Ti-Pd compound TiPd₂ (I4/mmm, #139)
functional: PBEsol
mean formation energy of a set of vacancies: 1.70 eV

Mn-Ni-Al compound MnNiAl₂ (I4/mmm, #139)
functional: r2SCAN
mean formation energy of a set of vacancies: 0.36 eV

Zr-Au compound ZrAu (P4/mmm, #123)
functional: r2SCAN
mean formation energy of a set of vacancies: 1.59 eV

lithium strontium silicide (LiSr₂Si₃) (Fddd, #70)
functional: r2SCAN
mean formation energy of a set of vacancies: 1.31 eV

Sr4ZnSi3 (Amm2)
functional: r2SCAN
mean formation energy of a set of vacancies: 1.47 eV

VIr3 (Pm-3m)
functional: r2SCAN
mean formation energy of a set of vacancies: 2.64 eV

Rh-Cu-Sn compound Rh₂CuSn₂ (Pmma, #51)
functional: r2SCAN+rVV10
mean formation energy of a set of vacancies: 1.14 eV

Sm-Fe-Co compound Sm₂Fe₁₅Co₂ (Cm, #8)
functional: r2SCAN
mean formation energy of a set of vacancies: 2.13 eV

Mn-Fe-Co compound MnFe₂Co₃ (P4/mmm, #123)
functional: r2SCAN
mean formation energy of a set of vacancies: 2.26 eV

rhenium silicide (Re₂Si) (I4/mmm, #139)
functional: r2SCAN
mean formation energy of a set of vacancies: 1.92 eV

lanthanum antimonide (La₄Sb₃) (I4̄3d, #220)
functional: r2SCAN
mean formation energy of a set of vacancies: 1.49 eV

Ni5Ir3 (Cmmm)
functional: r2SCAN
mean formation energy of a set of vacancies: 1.45 eV

LaGaGe (P3m1)
functional: r2SCAN
mean formation energy of a set of vacancies: 1.18 eV

copper germanide (Cu₇Ge) (Fm3̄m, #225)
functional: LDA
mean formation energy of a set of vacancies: 0.93 eV

tantalum silicide (Ta₂Si) (I4/mcm, #140)
functional: r2SCAN
mean formation energy of a set of vacancies: 2.79 eV

CeNi4Al (Cmmm)
functional: r2SCAN
mean formation energy of a set of vacancies: 1.54 eV

MnSn2 (I4/mcm)
functional: r2SCAN
mean formation energy of a set of vacancies: 0.89 eV

protactinium manganese silicide (PaMnSi) (Pnma, #62)
functional: r2SCAN
mean formation energy of a set of vacancies: 2.18 eV

Sc2Ni15Cu2 (R-3m)
functional: r2SCAN
mean formation energy of a set of vacancies: 1.40 eV

ReGe2 (C2/m)
functional: r2SCAN
mean formation energy of a set of vacancies: 2.51 eV

Dy-Fe-Al compound DyFe₂Al (P3̄m1, #164)
functional: r2SCAN
mean formation energy of a set of vacancies: 1.65 eV

La-Mg-Pd compound LaMg₂Pd (Cmcm, #63)
functional: r2SCAN
mean formation energy of a set of vacancies: 1.49 eV

Sc-Zr-Sn compound ScZr₂Sn (P4/mmm, #123)
functional: r2SCAN
mean formation energy of a set of vacancies: 1.62 eV

Mg6Al7 (R-3m)
functional: r2SCAN
mean formation energy of a set of vacancies: 0.76 eV

Ca-Zn compound Ca₂Zn₁₇ (R3̄m, #166)
functional: r2SCAN
mean formation energy of a set of vacancies: 0.83 eV

Ti2Rh (I4/mmm)
functional: r2SCAN
mean formation energy of a set of vacancies: 2.19 eV

manganese cobalt silicide (Mn₃CoSi₄) (R3, #146)
functional: r2SCAN
mean formation energy of a set of vacancies: 1.10 eV

Sr-Au compound Sr₃Au₂ (R3̄, #148)
functional: r2SCAN
mean formation energy of a set of vacancies: 0.45 eV

scandium aluminum silicide (Sc₃AlSi₂) (Cmcm, #63)
functional: r2SCAN
mean formation energy of a set of vacancies: 2.20 eV

CsCl-type YAu
functional: r2SCAN
mean formation energy of a set of vacancies: 1.11 eV

Ti2GaSi3 (Amm2)
functional: r2SCAN
mean formation energy of a set of vacancies: 1.62 eV

Ca-Zn compound CaZn₂ (P6₃/mmc, #194)
functional: r2SCAN
mean formation energy of a set of vacancies: 0.96 eV